Calculated properties

Compound	Space group	System	Method	Remark	Result
CdI2-type VTe2	-	substitutional Ta impurity at the vanadium site (Ta_V), 1 in 9	HISS	doubtful	total magnetization of the cell 14.61 Bohr magnetons
cubic BaSr2O	#227	neutral native O interstitial (O_i), 32-atom cell	r2SCAN+rVV10	doubtful: the moment doesn't fit the electron count, so bands are partly filled on this k-mesh	total magnetization of the cell 4.75 Bohr magnetons; maximum spin magnetic moment on a single atom 0.644 Bohr magnetons
triclinic Mg2CuTeO6	#1	neutral O vacancy defect (Vac_O) (site 1 of 6), 30-atom cell	DFT-PBEsol	-	total magnetization of the cell 3 Bohr magnetons; maximum spin magnetic moment on a single atom 0.611 Bohr magnetons
orthorhombic LaCuO3	#40	substitutional Ba impurity at the La site (Ba_La), 1 in 6	DFT (r2SCAN)	-	total magnetization of the cell 1 Bohr magnetons; maximum spin magnetic moment on a single atom 0.115 Bohr magnetons
trigonal MgMnTeO6	#149	neutral native Mn interstitial (Mn_i), 27-atom cell	DFT-PBEsol	not the ground state	total magnetization of the cell 10 Bohr magnetons; maximum spin magnetic moment on a single atom 2.325 Bohr magnetons
monoclinic FeSeO3F	#14	neutral Se antisite on the Fe site (Se_Fe), 48-atom cell	r2SCAN+rVV10	not the ground state	total magnetization of the cell 34 Bohr magnetons; maximum spin magnetic moment on a single atom 4.041 Bohr magnetons
tetragonal Ti2WAgAl8	#99	substitutional Ge impurity at the Al site (Ge_Al) (next to 8 Al and 4 W), 1 in 16	DFT-PBEsol	doubtful: two programs disagree under PBEsol	total magnetization of the cell 0.060 Bohr magnetons
tetragonal Zr3GeO8	#121	substitutional Ag impurity at the Zr site (Ag_Zr) (8-fold site), 1 in 6	DFT-PBEsol	-	total magnetization of the cell 1 Bohr magnetons; maximum spin magnetic moment on a single atom 0.235 Bohr magnetons